* PbS2 [Fd-3m]: r2SCAN volume 26.4 Å³ per atom
* GaMoNbTi [P4mm]: MS0 density of states within about 0.2 eV of the Fermi level 0.424 states/eV per atom, mean Fermi velocity 3.319 10⁵ m/s
* rhombohedral GeTe, under biaxial strain of -0.5% in the (0001) plane: HSE06 theoretical band gap 0.73 eV [expt.: unstrained GeTe (R3m): optical gap = 0.5 eV]
* Cu2P4SiSn [I-4]: r2SCAN density of states within about 0.2 eV of the Fermi level 0.482 states/eV per atom
* Ag3Al6Zn [P-3m1]: SevenNet-l3i5 (machine-learned potential) lowest optical phonon at the zone centre (negative if imaginary) 24.80 cm⁻¹
* O4Sn3Zn [Amm2], -3% equibiaxial strain in (001), other strain components zero: LDA theoretical band gap 0.37 eV
* HgS3Zn2 [Imm2]: r2SCAN volume 21.5 Å³ per atom
* In2ZrN2 [R-3m]: optB88-vdW mean electron effective mass 1.39 electron masses